{"formula": "Sc3Cu2Al7", "sg": "C2/m", "case": "neutral Sc vacancy (16-fold site), 36-atom cell", "xc": "r2SCAN meta-GGA", "density of states N(E) averaged over approximately EF ± 0.4 eV [states/eV per atom]": 0.388}
{"formula": "Sc3Zn4Si2", "sg": "No. 189", "xc": "r2SCAN meta-GGA", "average volume per atom [Å^3/atom]": 16.4}
{"formula": "Mo2Ru3Ni", "sg": "No. 156", "case": "(11-20) surface, 4.1 Å thick film", "xc": "r2SCAN meta-GGA", "surface energy σ [J m⁻²]": 2.76}
{"formula": "Y5SiSe4", "sg": "No. 87", "case": "(100) surface, 9.0 Å thick film", "xc": "HSE06 hybrid DFT", "density of states N(E) averaged over approximately EF ± 0.2 eV [states/eV per atom]": 0.376}
{"formula": "BaMnP2Se8", "sg": "No. 147", "case": "(10-10) surface, 10.5 Å thick film", "xc": "r2SCAN+rVV10", "valence band maximum below the vacuum level [eV]": 5.91}
{"formula": "lead diselenide", "sg": "No. 140", "xc": "r2SCAN meta-GGA", "calculated HOMO-LUMO gap [eV]": 0.061}
{"formula": "1T-titanium(IV) selenide", "sg": "No. 164", "case": "point defect Co_Ti, 1 in every 9 substituted", "xc": "r2SCAN+rVV10", "density of states N(E) averaged over approximately EF ± 0.4 eV [states/eV per atom]": 0.240}
{"formula": "MgSb2F8", "sg": "No. 12", "case": "sheet, 1 ML", "xc": "HSE06+D3", "mean nearest-neighbor separation [angstrom]": 1.993, "vertical height h between the lowest and highest atoms [angstrom]": 2.966, "cell length a [angstrom]": 6.843, "b-axis length [angstrom]": 9.082}